{"formula": "NaCl-type SnAs", "xc": "LDA", "density of states within about 0.2 eV of the Fermi level [states/eV per atom]": 0.327, "mean Fermi velocity [10⁵ m/s]": 14.58}
{"formula": "monoclinic PtNiGeSi", "sg": "No. 6", "case": "at 2.5 GPa", "xc": "LDA", "density of states within about 0.2 eV of the Fermi level [states/eV per atom]": 0.258}
{"formula": "Ru3Pt", "sg": "Imm2", "xc": "r2SCAN", "density of states within about 0.2 eV of the Fermi level [states/eV per atom]": 1.049, "mean Fermi velocity [10⁵ m/s]": 4.010}
{"formula": "orthorhombic CuBiH4 (copper bismuth hydride)", "sg": "No. 65", "case": "at 4 GPa", "xc": "r2SCAN+D3(BJ)-ATM", "remark": "doubtful: it relaxed to a cell whose proportions differ from the given one's by over 8%", "density of states within about 0.2 eV of the Fermi level [states/eV per atom]": 0.192}
{"formula": "PtMoS4", "sg": "P-3m1", "case": "on the lattice of PtMoSe4", "xc": "optB88-vdW", "remark": "doubtful", "density of states within about 0.2 eV of the Fermi level [states/eV per atom]": 0.352}
{"formula": "rhombohedral PbGa5P4 (lead gallium phosphide)", "sg": "No. 160", "xc": "RPBE", "density of states within about 0.2 eV of the Fermi level [states/eV per atom]": 0.116}
{"formula": "tetragonal Gd-Au-Al compound GdAuAl3", "sg": "No. 107", "xc": "PW91", "remark": "doubtful", "density of states within about 0.2 eV of the Fermi level [states/eV per atom]": 0.299, "spin polarisation near the Fermi level [%]": -21.72}
{"formula": "orthorhombic TaWGe2Si2", "sg": "No. 38", "xc": "r2SCAN", "density of states within about 0.2 eV of the Fermi level [states/eV per atom]": 0.232}
{"formula": "tetragonal TaMoC2 (tantalum molybdenum carbide)", "sg": "No. 123", "xc": "PBEsol", "density of states within about 0.2 eV of the Fermi level [states/eV per atom]": 0.469, "mean Fermi velocity [10⁵ m/s]": 6.779}
{"formula": "1T-TiSe2", "xc": "LDA", "density of states within about 0.2 eV of the Fermi level [states/eV per atom]": 0.336, "mean Fermi velocity [10⁵ m/s]": 4.466}
{"formula": "hexagonal Zr3P2S3", "sg": "No. 189", "case": "uniaxial strain ∥ [0001]: -1.5%", "xc": "LAK", "density of states within about 0.2 eV of the Fermi level [states/eV per atom]": 0.141}
{"formula": "NbTa", "sg": "Cmmm", "xc": "PBE", "density of states within about 0.2 eV of the Fermi level [states/eV per atom]": 1.431, "mean Fermi velocity [10⁵ m/s]": 5.258}
{"formula": "orthorhombic In-Pt-Zn compound InPtZn", "sg": "No. 74", "case": "uniaxial strain ∥ [001]: -2.4%", "xc": "LDA (VWN)", "density of states within about 0.2 eV of the Fermi level [states/eV per atom]": 0.331}
{"formula": "tetragonal Ag-Ni compound AgNi", "sg": "No. 123", "xc": "LDA (VWN)", "density of states within about 0.2 eV of the Fermi level [states/eV per atom]": 1.491, "mean Fermi velocity [10⁵ m/s]": 2.506, "spin polarisation near the Fermi level [%]": -49.32, "largest spin moment on one atom [μB]": 0.259}
{"formula": "TaSnS3Se", "case": "nanosheet, biaxial in-plane strain ε = +4%", "xc": "PW91", "density of states within about 0.2 eV of the Fermi level [states/eV per atom]": 0.337, "energy relative to the unstrained cell [meV/atom]": 26.89, "mean in-plane stress, positive in tension [N/m]": 2.561}
{"formula": "ZrSeTe", "case": "nanosheet, uniaxial strain εyy = -1.6%, y in-plane and ⊥ shortest lattice vector", "xc": "PBEsol", "density of states within about 0.2 eV of the Fermi level [states/eV per atom]": 0.295, "energy relative to the unstrained cell [meV/atom]": 1.412, "uniaxial stress, positive in tension [N/m]": -0.682}
{"formula": "hexagonal Lu-Y compound LuY", "sg": "No. 187", "xc": "PBE", "density of states within about 0.2 eV of the Fermi level [states/eV per atom]": 1.846, "mean Fermi velocity [10⁵ m/s]": 2.731}
{"formula": "orthorhombic WGeSi", "sg": "No. 43", "xc": "WC", "density of states within about 0.2 eV of the Fermi level [states/eV per atom]": 0.412}
{"formula": "orthorhombic RuNbO4 (ruthenium niobium oxide)", "sg": "No. 65", "xc": "r2SCAN", "density of states within about 0.2 eV of the Fermi level [states/eV per atom]": 0.363, "spin polarisation near the Fermi level [%]": -68.52, "largest spin moment on one atom [μB]": 0.989}
{"formula": "B3AlN2As2", "sg": "P3m1", "xc": "rSCAN", "density of states within about 0.2 eV of the Fermi level [states/eV per atom]": 0.023}
{"formula": "monoclinic PtNi3Si4 (platinum nickel silicide)", "sg": "No. 6", "case": "ε_biax = +1% in the (001) plane", "xc": "PBEsol", "density of states within about 0.2 eV of the Fermi level [states/eV per atom]": 0.260, "energy relative to the unstrained cell [meV/atom]": 2.263, "mean in-plane stress, positive in tension [GPa]": 2.952}
{"formula": "VWS4", "sg": "P-6m2", "xc": "MS2", "density of states within about 0.2 eV of the Fermi level [states/eV per atom]": 0.151, "spin polarisation near the Fermi level [%]": -54.19, "largest spin moment on one atom [μB]": 0.818}
{"formula": "GaAl3NSb3", "sg": "Cm", "xc": "PBEsol", "density of states within about 0.2 eV of the Fermi level [states/eV per atom]": 0.157}
{"formula": "monoclinic SrZn2N2 (strontium zinc nitride)", "sg": "No. 10", "case": "uniaxial strain ∥ [100]: -1.6%", "xc": "rev-vdW-DF2", "density of states within about 0.2 eV of the Fermi level [states/eV per atom]": 0.208, "energy relative to the unstrained cell [meV/atom]": 0.963, "uniaxial stress, positive in tension [GPa]": -1.499}